Calculated properties

Within BLYP, a neutral germanium monovacancy (V(Ge)) (site 2 of 2) in Si4CGe3 (space group Amm2) (relative to the pure elements, supercell of 32 atoms) (remark: doubtful: it includes the strain energy of another functional's geometry) is found to have an energy of formation of -0.26 eV.
Within MACE-MPA-0 (machine-learned potential), a neutral palladium-on-ruthenium antisite (Pd(Ru)) in Pd3Ru (space group P6_3/mmc) (24-atom supercell, Ru-rich conditions) is found to have an energy of formation of -1.18 eV.
Within vdW-DF-C09, a neutral iridium-on-silicon antisite (Ir(Si)) (next to 6 Ir and 3 Ti) in Ti3Ir3GeSi2 (space group P3) (relative to the pure elements, supercell of 27 atoms) (remark: doubtful: it includes the strain energy of another functional's geometry) is found to have an energy of formation of 1.69 eV.
Within MACE-MPA-0 (machine-learned potential), a neutral phosphorus-on-arsenic antisite (P(As)) in ordered InP0.75As0.25 (space group Amm2) (relative to the pure elements, supercell of 32 atoms) is found to have an energy of formation of -0.02 eV.